When HCO on Ir(111) in the presence of preadsorbed EtCp (1.9 ligands/nm²) (surface cell area 1.61 nm²) is calculated with rev-vdW-DF2, the minimum adsorbate–surface C–Ir distance is 1.94 Å, the minimum adsorbate–surface O–Ir distance is 2.20 Å, the C-H bond length of the adsorbed species is 1.11 Å and the C-O bond length of the adsorbed species is 1.27 Å.